Compound & Case & Functional & Remark & Quadrupole coupling C_Q of ¹¹⁵In [MHz] & Field-gradient asymmetry η \\
\hline
amorphous InGaZnO4 of low density (4.75 g/cm³) & In atom (neighbours O at 2.02, 2.06, 2.07 and 2.11 Å; nearest metal Ga at 3.13 Å; 2.48 Å from the defect) at an O vacancy (charge +2; the missing O was bonded to 1 In and 2 Ga; nearest metals In at 2.5 Å, Ga at 2.6 Å, Ga at 2.8 Å, Zn at 3.3 Å and Zn at 3.3 Å) & HSE06 on r2SCAN geometries & such values missed their lab check, which had only other elements; a learned potential made the glass & 358 & 0.59 \\